DFT results

monoclinic CaCd(SeCN)4 (C2) was studied in r2SCAN, where its formation energy from the elements equals -0.13 eV per atom.